Computed values

With ωB97X-D3(BJ), we obtain for gaseous TiOI⁻ (triplet, anion of: iodooxotitanium) a zero-point energy of 0.082 eV.

Calculations on gaseous SeBr2⁻ (doublet, anion of: selenium dibromide) with ωB97X-D3(BJ) yield a zero-point energy of 0.025 eV.

Calculations on gaseous AsOF3⁺ (doublet, cation of: trifluorooxoarsenic) with ωB97X-D3(BJ) yield a zero-point energy of 0.285 eV, a harmonic wavenumber of the lowest-frequency vibration of 89 cm⁻¹ and a highest harmonic vibrational frequency of 901 cm⁻¹.

Calculations on gaseous SnCl2(OEt)⁺ (singlet, cation of: dichloro(ethoxo)tin) with ωB97X-D3(BJ) (remark: the ion is at best metastable) yield a zero-point energy of 1.994 eV.

Calculations on gaseous TaFCl3 (name: trichlorofluorotantalum) with ωB97X-D3(BJ) yield a zero-point energy of 0.155 eV, a harmonic wavenumber of the lowest-frequency vibration of 75 cm⁻¹ and a highest harmonic vibrational frequency of 679 cm⁻¹.

Calculations on gaseous Mo(NtBu)2Br2⁻ (doublet, anion of: dibromobis(tert-butylimido)molybdenum) with ωB97X-D3(BJ) yield a zero-point energy of 6.941 eV.

Calculations on gaseous B(OH)⁺ (doublet, cation of: hydroxoboron) with ωB97X-D3(BJ) yield a zero-point energy of 0.378 eV.

With ωB97X-D3(BJ), we obtain for gaseous HfOI2⁻ (doublet, anion of: diiodooxohafnium) a zero-point energy of 0.091 eV.

With ωB97X-D3(BJ), we obtain for gaseous GaMe2(tBu) (name: (tert-butyl)dimethylgallium) a zero-point energy of 5.241 eV.

Calculations on gaseous n-C3F7⁺ (singlet, cation of: heptafluoropropyl radical) with ωB97X-D3(BJ) yield a zero-point energy of 1.048 eV.

Calculations on gaseous GeBr3⁻ (singlet, anion of: tribromogermyl radical) with ωB97X-D3(BJ) yield a zero-point energy of 0.061 eV.

With ωB97X-D3(BJ), we obtain for gaseous GaH2(SiMe3) (name: dihydrido(trimethylsilyl)gallium) a zero-point energy of 3.397 eV.